Computed values

- K2AgPS4 (I-4), gap: HSE06, wavelength: 1064, thickness: 500: an independent-particle absorption spectrum (r2SCAN, shifted to HSE06's gap) theoretical optical absorption edge minus bandgap 0.44 eV, spread of the absorption onset energy E<sub>onset</sub> between polarisations 0.02 eV, absorption coefficient at 1064 nm 0.00 per μm, theoretical maximum solar cell efficiency for a film 500 nm thick 0.4 %, optical constant n at 1064 nm 2.10, birefringence Δn at 1064 nm 0.107
- PbMoO<sub>4</sub> (lead molybdate) (I4<sub>1</sub>/amd, No. 141), gap: own, wavelength: 589, thickness: 500: r2SCAN theoretical optical absorption edge minus bandgap 0.01 eV, theoretical Kane parameter E<sub>p</sub> for the transition across the lowest direct bandgap 2.41 eV, spread of the absorption onset energy E<sub>onset</sub> between polarisations 0.40 eV, absorption coefficient at 589 nm 0.00 per μm, theoretical maximum solar cell efficiency for a film 500 nm thick 2.6 %, optical constant n at 589 nm 2.30 [experimental value: PbMoO4 (I41/a): refractive index = 2.386 (at 633 nm)]
- Tc<sub>4</sub>O<sub>11</sub>F<sub>6</sub> (P-1, No. 2), gap: G0W0, wavelength: 589, thickness: 500: an independent-particle absorption spectrum (r2SCAN+rVV10, shifted to G0W0's gap) theoretical optical absorption edge minus bandgap 0.04 eV, optical constant n at 589 nm 2.30, birefringence Δn at 589 nm 0.364
- NaNbTe2 (R3m, no. 160), gap: HSE06, wavelength: 1064, thickness: 500: an independent-particle absorption spectrum (r2SCAN+rVV10, shifted to HSE06's gap) theoretical optical absorption edge minus bandgap 0.32 eV, spread of the absorption onset energy E<sub>onset</sub> between polarisations 0.43 eV
- LuNaKF<sub>5</sub> (C222<sub>1</sub>, No. 20), gap: HSE06, wavelength: 589, thickness: 500: an independent-particle absorption spectrum (r2SCAN+rVV10, shifted to HSE06's gap) theoretical optical absorption edge minus bandgap 0.20 eV, spread of the absorption onset energy E<sub>onset</sub> between polarisations 0.25 eV, absorption coefficient at 589 nm 0.00 per μm, theoretical maximum solar cell efficiency for a film 500 nm thick 0.0 %, optical constant n at 589 nm 1.44, birefringence Δn at 589 nm 0.009
- CrCl<sub>2</sub> (chromium(II) chloride) (P4<sub>2</sub>/mnm, No. 136), gap: HSE06, wavelength: 589, thickness: 500: an independent-particle absorption spectrum (r2SCAN+rVV10, shifted to HSE06's gap) theoretical optical absorption edge minus bandgap 0.04 eV, spread of the absorption onset energy E<sub>onset</sub> between polarisations 0.00 eV, absorption coefficient at 589 nm 0.00 per μm, theoretical maximum solar cell efficiency for a film 500 nm thick 1.2 %, optical constant n at 589 nm 1.97, birefringence Δn at 589 nm 0.014
- YTeCl (P4/nmm), gap: HSE06, wavelength: 589, thickness: 500: an independent-particle absorption spectrum (r2SCAN, shifted to HSE06's gap) theoretical optical absorption edge minus bandgap 0.32 eV, optical constant n at 589 nm 3.17, birefringence Δn at 589 nm 0.298
- SnSr<sub>4</sub>Te<sub>5</sub> (Imm2, No. 44), gap: HSE06, wavelength: 589, thickness: 500: an independent-particle absorption spectrum (r2SCAN, shifted to HSE06's gap) theoretical optical absorption edge minus bandgap 0.00 eV, optical constant n at 589 nm 3.31, birefringence Δn at 589 nm 0.654
- Li3PO2S2 (P21/c), gap: G0W0, wavelength: 237, thickness: 500: an independent-particle absorption spectrum (r2SCAN+rVV10, shifted to G0W0's gap) theoretical optical absorption edge minus bandgap 0.20 eV, optical constant n at 237 nm 2.06, birefringence Δn at 237 nm 0.223
- Hg<sub>2</sub>PbBr<sub>3</sub>Cl<sub>3</sub> (R3, No. 146), gap: HSE06, wavelength: 589, thickness: 500: an independent-particle absorption spectrum (r2SCAN+rVV10, shifted to HSE06's gap) theoretical optical absorption edge minus bandgap 0.34 eV, spread of the absorption onset energy E<sub>onset</sub> between polarisations 0.11 eV, absorption coefficient at 589 nm 0.00 per μm, theoretical maximum solar cell efficiency for a film 500 nm thick 12.5 %, optical constant n at 589 nm 2.38, birefringence Δn at 589 nm 0.055
- Al<sub>6</sub>Mg<sub>6</sub>Ge<sub>4</sub>S<sub>19</sub> (Pm, No. 6), gap: HSE06, wavelength: 589, thickness: 500: an independent-particle absorption spectrum (r2SCAN+rVV10, shifted to HSE06's gap) theoretical optical absorption edge minus bandgap 0.24 eV, optical constant n at 589 nm 2.47, birefringence Δn at 589 nm 0.073
- SrH<sub>3</sub>F<sub>5</sub> (P1, No. 1), gap: G0W0, wavelength: 150, thickness: 500: an independent-particle absorption spectrum (r2SCAN, shifted to G0W0's gap) theoretical optical absorption edge minus bandgap 0.26 eV, optical constant n at 150 nm 1.38, birefringence Δn at 150 nm 0.054